compound, symmetry, method, electron effective mass for density of states calculations [m_0], Nc at 300 K [cm⁻³], energy separation to the next conduction band [eV], effective mass of a hole (m*h) [m_0], hole density-of-states effective mass [m_0], effective density of states for holes at T = 300 K [cm⁻³]
Sn4GeSe5, I4, r2SCAN+rVV10, 1.7, 5.5e+19, 0.35, 0.25, 1.2, 3.4e+19